Simulation summary

1. orthorhombic Y₆Rh₂Al₅InGe₄ in No. 38: LDA near-Fermi-level density of states (DOS, window half-width ≈ 0.4 eV) 0.322 states/eV per atom
2. trigonal Ga₃AlTeSe₃ in No. 156: rev-vdW-DF2 electron effective mass 0.11 mₑ
3. orthorhombic NbW₃Se₈ in No. 25: LDA (remark: doubtful: it includes the strain energy of another functional's geometry) formation energy -0.67 eV/atom
4. orthorhombic TiGe in No. 65, on the lattice of TiSi: MS2 (remark: doubtful) ⟨v_F⟩ 4.525 10⁵ m/s
5. triclinic C₂H₅NO₂ in No. 1, at 4 GPa: optPBE-vdW calculated smallest valence-to-conduction band gap at the same k-point 4.897 eV
6. orthorhombic tantalum disulphide in No. 42: MS1 calculated bandgap energy 0.00 eV
7. tetragonal Ba₆InAu in No. 139: WC calculated bandgap energy 0.00 eV
8. rhombohedral CrTi₂HfN₄ in No. 160, at 6 GPa: r²SCAN mean atomic volume 9.7 Å^3/atom